With ωB97M-V/SMD//B3LYP-D4, we obtain for the wet-etch step in which H<sub>3</sub>PO<sub>4</sub> in water breaks the Sn-O bond of the SnO<sub>2</sub> cluster model Sn(OH)<sub>3</sub>-OSn(OH)<sub>3</sub> (4 additional explicit H₂O, etchant at 1 mol L⁻¹, path starting with binding of the new group at the metal center) (remark: this method missed its lab check; the change with temperature is unreliable; rough, as its top isn't a saddle; the metal has fewer neighbors than in many solids, so may react far more easily than its film; the metal may hold too few waters; ωB97M-V's barriers on metals are below measured ones; forms with a further bridge, which can be much lower, were left out) a Gibbs energy of activation at 80 °C taken as the largest increase from the reactants or any preceding minimum of 44.2 kJ mol⁻¹, a log10(k<sub>Eyring</sub>/s⁻¹) per bond at 80 °C with 1 mol/L etchant of 6.3, a Gibbs energy of activation at 160 °C taken as the largest increase from the reactants or any preceding minimum of 44.0 kJ mol⁻¹ and a log10(k<sub>Eyring</sub>/s⁻¹) per bond at 160 °C with 1 mol/L etchant of 7.6.
With RPBE//rev-vdW-DF2, we obtain for the reaction Ir(cod)(Cp)* → Ir(cyclo[CCHCHCHCH])(cod)* + H* on Ir(211) precovered with 5.5 H per nm² (1.82 nm² cell, cod: 1,5-cyclooctadiene) (remark: an adsorbate's ring lies on the surface, and has nearly left its metal; the barrier may be far too high, as the path may not begin at the reactant's lowest pose; the reactant is unbound in this method, so this means little) an activation energy (E<sub>a</sub>) relative to the adsorbed reactant state of 0.58 eV.
Calculations on the aqueous cleavage of the Y-O bond of Y(OH)2(H2O)-OSi(OH)3 (a cluster model of a silicate of Y) by HF2⁻ (3 further explicit waters, etchant at 1 mol/L, a path on which the metal first binds the new group) with ωB97M-V/SMD//B3LYP-D4 (remark: this method missed its lab check; includes the metal's uptake of water; the metal may hold too few waters; forms with a further bridge, which can be much lower, were left out) yield an E<sub>elec</sub>(TS3, Y–O cleavage) − ΣE_elec(isolated reactants) of -166.5 kJ mol⁻¹.
With DFT-r2SCAN, we obtain for the Ti<sub>Si</sub>–Mg<sub>Si</sub> complex in 4H-silicon carbide (4H polytype, charge -1, C1 symmetry, atom: the defect's Mg, with 4 C as neighbours) an ω<sub>E</sub> (stiffest axis, all other atoms clamped) of 400 1/cm, an Einstein wavenumber along the intermediate principal axis (all other atoms fixed) of 381 1/cm and an Einstein-oscillator wavenumber ν̃_E for one atom vibrating along its axis of smallest force constant in an otherwise rigid lattice of 343 1/cm.
With rev-vdW-DF2, we obtain for atomic H on the Al-terminated γ-TiAl(110) surface (indices of the four-atom cell, the most weakly bound atom of an adsorbed layer of 10.2 H atoms/nm² (7 per cell), with the others left on the surface, most stable site) a maximum host-atom displacement induced by all H atoms in the cell of 0.42 Å and a lattice distortion energy of the host per cell, induced by all H atoms together of 0.47 eV.
With DD-PBE0 on r²SCAN geometries, we obtain for interstitially incorporated Ba in amorphous Si<sub>2</sub>N<sub>2</sub>O (Fermi level at the middle of the band gap) (remark: not checked against measurements; a learned potential made the glass; no lower charge was tried) a charge state with the lowest formation energy of 2 e.
Calculations on an O atom (bonded to 1 In and 2 Ga; 3.63 Å from the defect) at interstitial H (charge -1; as a hydroxyl; nearest metals In at 2.6 Å, In at 2.7 Å, In at 2.7 Å, In at 2.8 Å and In at 2.9 Å) in a-In–Ga–Zn–O with cation ratio In:Ga:Zn = 2:3:1 with HSE06 on r²SCAN geometries (remark: such values missed their lab check; a learned potential made the glass; it may ionize in a larger cell; metals trap two of the electrons, and in HSE06 such forms are almost never as stable as charge +1; includes a lasting rearrangement of the glass) yield a ¹⁷O quadrupole coupling C_Q (eQV_zz/h) of 5.30 MHz.
Calculations on the reaction Mg* + 2 F* + 2 Hdmae(g) → Mg vacancy + Mg(dmae)2(g) + 2 HF(g) (dmae = 2-dimethylaminoethoxide) at a top Mg atom (originally bonded to 5 F) on (110) MgF<sub>2</sub> (simulation cell with a 1.58 nm² cross-section parallel to the surface) with ωB97M-V//r²SCAN+rVV10 (remark: r2SCAN+rVV10 missed its lab check on which materials etch) yield an overall reaction energy per removed atom of 5.83 eV.
Calculations on the ligand transfer F* + Al(C2H5)3 → C2H5* + AlF(C2H5)2, which hands C2H5 to a top Si atom (originally bonded to 3 O and 1 F) on α-cristobalite SiO<sub>2</sub>(101) with 4.9 × 10¹⁴ F atoms per cm² (simulation cell with a 1.63 nm² cross-section parallel to the surface) with r²SCAN+rVV10 yield a Bader charge of the reacting Si atom at the transition state of 3.29 e, a Bader charge of the reacting F atom at the transition state of -0.93 e, a Bader charge of the reacting Al atom at the transition state of 2.40 e and a Bader charge of the reacting C atom at the transition state of -0.70 e.
Calculations on a Ga atom (bonded to 4 O at 1.80 to 1.92 Å) in amorphous Ga-Zn oxide (Ga:Zn = 5:1) (defect-free, quenched sample 5) with LAK on r²SCAN geometries (remark: such values missed their lab check; a learned potential made the glass) yield a gallium-71 quadrupolar coupling C_Q of 18.6 MHz.
With DFT-r2SCAN, we obtain for MgZnO<sub>2</sub>, Pmc2₁ phase, with 6.25% of O replaced by H (2.6 × 10^21 cm^-3) (ordered alloy, periodic array of neutral dopants, site beside 2 Mg and 2 Zn, at the undoped r2SCAN lattice, site symmetry m, no spin-orbit coupling) (remark: not checked against measurements; another form is close in energy, and other methods may prefer it) an energy of the lowest VBM-derived level in the doped crystal relative to the undoped VBM of -0.532 eV, a spectral weight carried by the lowest component of the split valence band maximum of 9 %, a doping shift ΔE<sub>v</sub> of the second-lowest-energy component of the split VB edge of -0.097 eV, a second-lowest-sublevel spectral weight of the split valence band edge E<sub>v</sub> of 71 %, a doping-induced shift of the third-lowest split valence band edge level of 4.878 eV and a spectral weight of the third-lowest level into which the valence band edge splits of 7 %.
Calculations on the reaction RuH2(PF3)4* → RuH(PF3)4* + H* on Al-terminated RuAl(100) precovered with 14.9 Al per nm² (1.61 nm² cell) with harmonic transition-state theory on optB88-vdW//rev-vdW-DF2 (remark: the same calculation in rev-vdW-DF2 missed its lab check on clean surfaces' barriers; the layer is metastable; may be too fast, as any rise to the separated fragments isn't counted) yield a log10 k<sub>fwd</sub> (s⁻¹) at 200 °C of 11.2, a log10 k<sub>fwd</sub> (s⁻¹) at 300 °C of 11.6, a log10 k<sub>fwd</sub> (s⁻¹) at 400 °C of 11.8 and a log10 of the reaction probability per gas-surface collision at 300 °C of -0.1.
Calculations on the reaction AlH2(hfac)* → AlH(hfac)* + H* on Cu(111) (hfac: hexafluoroacetylacetonate) with RPBE//rev-vdW-DF2 (remark: the saddle is mainly another motion than the bond's breaking; the top lies below the separated reactants or products) yield a transition-state level on the energy profile, with the gas-phase reactant as zero of -0.39 eV.
Calculations on subsurface interstitial N under the ferromagnetic Ni(111) surface (2.1 N atoms/nm², most stable site up to 2.15 Å deep) with r²SCAN+rVV10 on rescaled rev-vdW-DF2 geometries (remark: the same calculation in rev-vdW-DF2 missed its lab check on pure metals) yield an incorporation energy of N with μ_N = E(NH<sub>3</sub>) − 3/2 E(H<sub>2</sub>) (gas-phase molecules, negative when exothermic) of 1.56 eV and an energy with respect to surface-adsorbed N of 0.76 eV.
With rev-vdW-DF2, we obtain for CN on δ-Ni<sub>2</sub>Si(100) in the b < a < c setting, Ni-terminated, precovered with Si (7.6 nm⁻²) (1.05 nm² of surface per periodic cell) a d(C_ads–Ni_surf), shortest of 1.90 Å, a d(C_ads–Si_surf), shortest of 1.92 Å, a d(N_ads–Si_surf), shortest of 1.88 Å and a d_C–N of the adsorbed species of 1.25 Å.
Calculations on gaseous SnH2(py) (name: dihydrido(pyridine)tin) with binary-encounter-Bethe (BEB) theory on G0W0 levels//ωB97X-D3(BJ) (remark: not checked against measurements) yield an electron-impact TICS at 8 eV of 0.274 Å², an electron-impact TICS at 10 eV of 1.31 Å², an electron-impact TICS at 12 eV of 2.82 Å², an electron-impact TICS at 15 eV of 5.26 Å², an electron-impact TICS at 20 eV of 9.32 Å² and an electron-impact TICS at 30 eV of 14.7 Å².